Crystal & Space group & Functional & Calculated band gap [eV] \\
\hline
W2N & P63/mmc & HSE06 hybrid DFT & 0.00 \\
KBe4P3 & P4/mmm & DD-RSH-CAM & 1.51 \\